Calculated properties

[DFT-r2SCAN] orthorhombic La6Co2Cu (space group Immm): average La Bader charge = 0.73 e, average Co Bader charge = -1.45 e, average Cu Bader charge = -1.49 e
[r2SCAN+U+rVV10] monoclinic RbHgFe2Cl8 (space group C2/m): net magnetic moment μ = 0.75 μB/atom
[DFT-r2SCAN] trigonal KTlTcF6 (space group P-31c): nearest-neighbour Tc–F distance = 1.95 angstrom, nearest-neighbour K–F distance = 2.68 angstrom, nearest-neighbour Tl–F distance = 2.77 angstrom
[DFT-r2SCAN] monoclinic La2Ag3Zn (space group Cm): compression modulus = 58 GPa
[DFT-r2SCAN] Y3Au2Cd3 (space group P-62m): unscreened plasma energy of the conduction electrons = 4.59 eV, smallest principal value of unscreened ħω_p = 4.16 eV, lowest-energy plasmon = 11.70 eV, plasmonic quality factor −ε1/ε2 at 633 nm = 0.63, solar absorptance αs (opaque) = 37 %, visible light transmittance of a 10 nm film = 36 %
[DFT-HSE06] trigonal Lu2ThS3 (space group P-3m1): computed band gap with SOC = 0.00 eV
[r2SCAN+U] K2NaTiF6 (space group Immm): me*[100] = 16 m0, b-axis electron effective mass = 22 m0
[r2SCAN+rVV10] tetragonal Ba2Sc2Si2O (space group I4/mmm): average Bader volume of Ba = 29.9 Å^3, average Bader volume of Sc = 11.2 Å^3, average Bader volume of Si = 37.0 Å^3, average Bader volume of O = 13.6 Å^3
[DFT-r2SCAN] orthorhombic MgZn10Ga2 (space group Fmmm): Im ε_inter at ħω = 0.5 eV = 189, Im ε_inter at ħω = 0.75 eV = 156, Im ε_inter at ħω = 1 eV = 114, Im ε_inter at ħω = 1.25 eV = 69, Im ε_inter at ħω = 1.5 eV = 50, Im ε_inter at ħω = 2 eV = 26
[r2SCAN+SOC] CaAl2O4 (space group P21): r2SCAN+SOC band gap = 4.98 eV
[r2SCAN+rVV10] rhombohedral ordered Cd0.75Zn0.25Cl2 (space group R-3m): n(Cd 4d) per atom summed over filled states = 10, band center ε_4d − E_VBM of occupied Cd states = -6.46 eV, n(Zn 3d) per atom summed over filled states = 10, band center ε_3d − E_VBM of occupied Zn states = -4.83 eV, n(Cl 3p) per atom summed over filled states = 5.6, band center ε_3p − E_VBM of occupied Cl states = -1.48 eV
[DFT-r2SCAN] LaRuGeN (space group P4/nmm): nearest-neighbour Ge–N distance = 1.91 angstrom, nearest-neighbour La–N distance = 2.35 angstrom, nearest-neighbour Ru–Ge distance = 2.41 angstrom